First-principles data

At the GGA-PBEsol level, RbSr2TaO5 (space group Immm) shows an enthalpy of formation of -2.81 eV atom⁻¹. According to HSE06+D3(BJ), ScBiO₂I₂ (space group P4mm, no. 99) has an enthalpy of formation of -2.02 eV atom⁻¹. At the PET-OMat-S (machine-learned potential) level, Hf₄SiGe₃ (space group Pm, no. 6) shows an enthalpy of formation of -0.67 eV atom⁻¹. At the r²SCAN level, CaRuSi₂ (space group P4/mmm, no. 123) shows an enthalpy of formation of -0.38 eV atom⁻¹.